r2SCAN+rVV10 with HSE06 band edges run on tetragonal AlGaAs2 (100) [zincblende (110)] contacted by tetragonal Sn (100) (remark: this method failed a lab check: a barrier's change between two metals on one substrate) finished: Schottky barrier height for electrons = 0.99 eV, Schottky barrier height for holes = 0.76 eV
r2SCAN+rVV10 run on film of CuZn (110) on Nb-terminated Nb2AlC (0001) (211 MAX type) finished: W_sep = 4.09 J/m2, work of adhesion (limited to the metal's work of cohesion) = 3.23 J/m2, contact angle = 0 degrees, interfacial separation = 2.25 Å
HSE06+SOC run on GaAs/Al0.5625Ga0.4375As0.5625P0.4375 on GaAs(001) finished: conduction band offset ΔEc (positive if lower in GaAs) = 0.109 eV, valence band offset ΔEv (positive if lower in Al0.5625Ga0.4375As0.5625P0.4375) = 0.455 eV, calculated energy gap of GaAs = 1.304 eV, calculated energy gap of Al0.5625Ga0.4375As0.5625P0.4375 = 1.868 eV
r2SCAN+rVV10 with HSE06 band edges run on Pmmn Cu3Sn(100) on Pmc21 ScAlN2(010) [wurtzite (10-10)] (remark: this method failed a lab check: a barrier's change between two metals on one substrate) finished: Schottky barrier height for electrons = 2.04 eV, Schottky barrier height for holes = 2.16 eV